Calculations on the intrinsic stacking fault on (111) in ZnTe (zinc telluride) (F4̄3m, no. 216) (ε∥ = −2% (biaxial, in-plane, tension positive)) with DFT (r2SCAN) (remark: not checked against measurements) yield a fault energy of 15.6 mJ/m².
With hybrid DFT (HSE06), we obtain for Ti on Si's site in Si2N2O (Cmc21) (charge -1, spin 1/2, about C1 symmetry, nucleus: Ti with 1 O at 1.84 Å and 3 N at 1.95 to 1.97 Å, part of the defect and with the most spin) (remark: transition-metal guests' couplings missed their lab check; the orbital term is left out, and may be large) an axial ⁴⁷Ti hyperfine coupling b (A∥ = a + 2b) of 15.5 MHz.
Calculations on wurtzite GaN with Er on 16.7% of the cation sites (stress-free, one quasi-random Ga40Er8N48 cell, uniform polarization reversal through the layered hexagonal structure) with DFT (r2SCAN) (remark: the same calculation in r2SCAN+rVV10 missed its lab check; real films switch at far lower fields) yield an intrinsic coercive field from the path's steepest slope (forward) of 30.8 MV/cm and an intrinsic coercive field from the path's steepest slope (backward) of 30.6 MV/cm.
Calculations on Sn on In's site next to a vacancy of In in InGaZnO4 (P2/m) (Ga and Zn ordered in rows, charge -1, spin 1/2, on the In site with 6 O at a mean 2.19 Å and the In site with 6 O at a mean 2.19 Å, about C1 symmetry, nucleus: O with 1 Zn at 2.02 Å and 2 In at 2.23 Å, with the most spin) with hybrid DFT (HSE06) yield a principal ¹⁷O hyperfine value (smallest in size) of 82.1 MHz, a principal ¹⁷O hyperfine value (middle in size) of 83.0 MHz, a principal ¹⁷O hyperfine value (largest in size) of -316 MHz and a core-polarization part of the isotropic ¹⁷O hyperfine coupling of 114 MHz.
Calculations on the first intermediate in the aqueous cleavage of the Ge-N bond of Ge(OH)3-NH2 (a cluster model of the oxidised surface of a nitride of Ge) by F⁻ (3 further explicit waters, etchant at 1 mol/L, associative path; at this point: adduct) with B3LYP-D4/C-PCM yield a Ge-N distance (bond to the leaving group) of 1.856 Å, a Ge-F distance (new bond) of 1.956 Å and an angle between the new bond and the bond to the leaving group of 88 degrees.
With B2GP-PLYP-D3(BJ)//ωB97X-D3(BJ), we obtain for the gas-phase dissociation Ge(O)H → GeO + H (remark: not checked against measurements) a bond dissociation energy at 0 K of 0.41 eV.
Calculations on the aqueous conversion of [Fe(C2H3O2)2(H2O)4]⁺ (octahedral, sextet, ligand bound by 2 carboxyl O) to [Fe(C2H3O2)2(H2O)3]⁺ (octahedral, sextet, ligand bound by 3 carboxyl O) (balanced by liquid water; ligand, in any protonation state: acetate) with PBE0-D3(BJ)/SMD//B3LYP-D4 with no outer waters (remark: not checked against measurements) yield a standard Gibbs energy change at 25 °C of 4.2 kJ/mol.
Calculations on dichlorobis(cyclopentadienyl)hafnium adsorbed on clean TiN(100) (surface cell area 1.16 nm²) with optB88-vdW//r²SCAN+rVV10 (remark: not checked against measurements) yield a molecular adsorption energy (negative if bound) of -1.24 eV.
With PBEsol (partly with r²SCAN force constants) + T-matrix and Boltzmann transport, we obtain for a Hf atom occupying an In lattice site in bixbyite indium(III) oxide (Ia3̄, no. 206) (In position of site symmetry C2, defect charge +1, electron-phonon scattering not included) (remark: the same calculation in r2SCAN missed its lab check on dopants that give free carriers; the defect's scattering is probably a little low) a threshold defect concentration (lowering the lattice thermal conductivity at 300 K by 10%) of 2.5e+20 cm⁻³.
Calculations on TiIrSi (Pnma, no. 62) (structure optimized with r2SCAN, axes chosen so that c > a > b) with hybrid DFT (HSE06) yield a mean Fermi velocity of 2.79 ×10⁵ m/s.
With a collision-limit estimate on PBE0-D3(BJ), we obtain for the gas-phase reaction CoBr → Co + Br (remark: not checked against measurements) a log10 of an upper bound on the high-pressure rate constant in s⁻¹ (200 °C) of -18.4, a log10 of an upper bound on the high-pressure rate constant in s⁻¹ (300 °C) of -12.6 and a log10 of an upper bound on the high-pressure rate constant in s⁻¹ (400 °C) of -8.5.
Calculations on the gas-phase dissociative electron attachment e⁻ + B(allyl)Me2 → B(allyl)Me + CH3⁻ with r²SCAN-D4//ωB97X-D3(BJ) (remark: not checked against measurements) yield a thermochemical threshold energy at 0 K of 3.37 eV.